DFT results

When a (0001) film of SiO₂ (~9 Å thick, outermost O replaced by Se) is calculated with WC, the conduction band minimum below the vacuum level is 4.07 eV. We ran rev-vdW-DF2 on a sheet of 4Hb-TaSe₂ (number of layers: 1) (remark: doubtful: differences from other cells or methods may come from unequal k-meshes, smearings or other settings) and found that its cleavage energy is 0.48 J m⁻². When a (010) slab of Sn₈AuPd in C222 (slab thickness = 11.8 Å) is calculated with DFT (r2SCAN), the E_vac − E_F is 4.14 eV. When a (010) slab of Al₅PAs₃Sb in Imm2 (slab thickness = 4.1 Å) is calculated with DFT-PBE, the conduction band minimum below the vacuum level is 3.68 eV.